First-principles data

r²SCAN gives Gd2H2RbS2 (space group P63/mmc, No. 194) (remark: the magnetic order is undecided) a magnetic moment of 2.1 Bohr magnetons per atom. r²SCAN predicts that K3Au4Te4 (space group P63/mmc) has a magnetic moment of 0.0 Bohr magnetons per atom. r²SCAN gives Ni2IrPt2 intermetallic (space group P2/m, No. 10) a magnetic moment of 0.6 Bohr magnetons per atom. r2SCAN+rVV10 predicts that cubic barium metatitanate has a magnetic moment of 0.0 Bohr magnetons per atom. r²SCAN gives Hf12Co15Al32 intermetallic (space group P4/mmm, No. 123) a magnetic moment of 0.1 Bohr magnetons per atom. r2SCAN+rVV10 gives Cu3ZnScTe4 (space group P-43m) a magnetic moment of 0.0 Bohr magnetons per atom. r²SCAN predicts that Mg9In2N8 (magnesium indium nitride) (space group C2, No. 5) has a magnetic moment of 0.0 Bohr magnetons per atom. r²SCAN predicts that BrF2In (space group P42/mnm, No. 136) has a magnetic moment of 0.0 Bohr magnetons per atom. r²SCAN predicts that W3P (tungsten phosphide) (space group P4/nmm, No. 129) has a magnetic moment of 0.0 Bohr magnetons per atom. r2SCAN+rVV10 gives KCdAs (potassium cadmium arsenide) (space group Pnma, No. 62) a magnetic moment of 0.0 Bohr magnetons per atom. r2SCAN+rVV10 predicts that Ba2MnNi2 intermetallic (space group P-3m1, No. 164) has a magnetic moment of 0.0 Bohr magnetons per atom. r²SCAN gives RhPtSb2 (rhodium platinum antimonide) (space group P-3m1, No. 164) a magnetic moment of 0.0 Bohr magnetons per atom. r²SCAN gives Lu3Ni7B2 (lutetium nickel boride) (space group P63/mmc, No. 194) a magnetic moment of 0.0 Bohr magnetons per atom. r²SCAN predicts that Ni6RhZn3Ga2 (space group P1) has a magnetic moment of 0.0 Bohr magnetons per atom. r²SCAN gives CoBe2Al4 intermetallic (space group Cmcm, No. 63) a magnetic moment of 0.0 Bohr magnetons per atom. r2SCANh gives Zn16TlGe8Si8As31 (space group P1) a magnetic moment of 0.0 Bohr magnetons per atom.